Simulation summary

| crystal | space group | system | functional | DOS near EF (about ±0.2 eV) [states/eV per atom] | electron spin polarization in an energy window around EF [%] | largest atomic spin magnetic moment [μ_B] |
|---|---|---|---|---|---|---|
| RhMn3Te8 | R-3m | sheet, 2 layers | DFT (PBEsol) | 0.401 | 32.74 | 3.563 |